Task: estimate the DFT (PBEsol) result for GeO2 [I41/amd].
Answer: density 5.525 g/cm³, mean distance to the nearest neighbour 1.874 Å, lattice constant a 3.720 Å, lattice constant c 9.089 Å and shortest distance from Ge to another atom 1.874 Å
In experiments on GeO2 (α, tetragonal, P42/mnm), the density is 6.239 g/cm³ (293 K).